With GGA-PBEsol, we obtain for ordered SrZn0.75Hg0.25As (P1) (remark: doubtful: the gap is so narrow that the bands may be inverted) a hole mass (harmonic mean over directions) of 0.542 m_e.
Calculations on NaAu3ZrSe4 (P-43m) with mBJ yield a hole mass (harmonic mean over directions) of 0.565 m_e.
Calculations on SrCa2LaNi (P4/mmm) (-2.25% biaxial strain in the (100) plane) with r²SCAN yield a lattice constant c of 5.209 Å, a density of 3.435 g/cm³, a mean distance to the nearest neighbour of 2.980 Å, a shortest distance from Sr to its first shell of neighbours of 3.867 Å, a longest distance from Sr to its first shell of neighbours of 4.119 Å and a strain normal to the (100) plane of 1.390 %.
With HSE, we obtain for Mo2TaSi3 (Amm2) a density of states within about 0.2 eV of the Fermi level of 0.368 states/eV per atom.